Calculated properties

## CdHgSTe (No. 160), silver-on-cadmium substitution, substitution level 1/7
PBEsol results
substitution energy: 1.09 eV

## antiperovskite potassium auride oxide, nitrogen-on-oxygen substitution, substitution level 1/7
SevenNet-0 (machine-learned potential) results
substitution energy: 4.82 eV

## Ga3SbS4 (I4/mmm), Sn substituting for Sb, 1 in 4
PBE results
substitution energy: -0.53 eV

## vacancy-ordered double perovskite cesium tin(IV) chloride, barium-on-cesium substitution, substitution level 1/8
RPBE results
remark: doubtful: it includes the strain energy of another functional's geometry
substitution energy: -1.27 eV

## GaAl2F9 (No. 65), sulfur-on-fluorine substitution (site 4 of 4), substitution level 1/18
PBEsol results
substitution energy: 6.87 eV

## MgCd2ZnO4 (P3m1), Sb substituting for Mg, 1 in 4
PBEsol+D3 results
remark: doubtful: it includes the strain energy of another functional's geometry
substitution energy: 3.92 eV

## TiMoS4 (No. 187), arsenic-on-sulfur substitution (next to 3 Mo), substitution level 1/16
PET-OMat-S (machine-learned potential) results
remark: doubtful: it includes the strain energy of another functional's geometry
substitution energy: 1.56 eV

## thallium hexafluorophosphate (No. 166), lead-on-thallium substitution, biaxially strained by -1% in the ordered crystal's own (0001) plane, 1 out of 4
LDA results
remark: doubtful: it includes the strain energy of another functional's geometry
substitution energy: 2.40 eV

## NaLaOSe (R3m), Cl substituting for Se, 1 in 13
optB88-vdW results
remark: doubtful: it includes the strain energy of another functional's geometry
substitution energy: 0.09 eV

## TiRuO4 (No. 65), indium-on-titanium substitution, substitution level 1/4
PBEsol results
remark: doubtful
substitution energy: 4.96 eV

## FeB-type titanium monosilicide, germanium-on-silicon substitution, substitution level 1/16
SevenNet-l3i5 (machine-learned potential) results
substitution energy: 0.45 eV

## ordered CdSe0.5Te0.5 (No. 156), arsenic-on-tellurium substitution, substitution level 1/9
PBEsol results
remark: doubtful: it includes the strain energy of another functional's geometry
substitution energy: 1.32 eV

## zinc-blende indium antimonide, arsenic-on-antimony substitution, substitution level 1/16
r²SCAN+rVV10 results
substitution energy: -0.20 eV

## Mo2SSe2Te (No. 156), phosphorus-on-selenium substitution (site 1 of 2), substitution level 1/8
vdW-DF results
remark: doubtful: it includes the strain energy of another functional's geometry
substitution energy: 1.12 eV

## GeSi7 (P-42m), Sb substituting for Ge, under -2.25% of biaxial strain in the (001) plane, 1 in 4
SevenNet-0 (machine-learned potential) results
substitution energy: 0.48 eV

## ordered Ge0.75Si0.25 (No. 156), arsenic-on-silicon substitution, substitution level 1/9
PBE results
substitution energy: 0.35 eV

## ZrSnS2Se2 (P2/m), Bi substituting for Se, 1 in 8
LDA results
remark: doubtful: it includes the strain energy of another functional's geometry
substitution energy: 1.12 eV

## SiCO4 (No. 20), boron-on-silicon substitution, substitution level 1/4
PBEsol results
substitution energy: 3.40 eV

## beta-Ti3Au, silver-on-gold substitution, substitution level 1/8
r2SCAN results
substitution energy: 1.66 eV

## CuCd2GaS4 (I-42m), Mg substituting for Cu, 1 in 5
optB86b-vdW results
remark: doubtful: it includes the strain energy of another functional's geometry
substitution energy: -1.16 eV

## D03 Cu3Al (Fm-3m), Pt substituting for Cu (next to 4 Al and 4 Cu), 1 in 24
SevenNet-l3i5 (machine-learned potential) results
substitution energy: -1.13 eV

## NbRu2Al (Fm-3m), Ti substituting for Nb, 1 in 8
SevenNet-l3i5 (machine-learned potential) results
substitution energy: -0.72 eV

## ordered ZnS0.6Se0.4 (No. 8), chlorine-on-sulfur substitution (site 2 of 3), substitution level 1/9
r2SCAN results
remark: doubtful: it includes the strain energy of another functional's geometry
substitution energy: 1.80 eV

## NbCoSn (No. 119), iron-on-cobalt substitution, biaxial ε∥ = -1.5% on (001), doping level 1/8
PBEsol results
substitution energy: 0.91 eV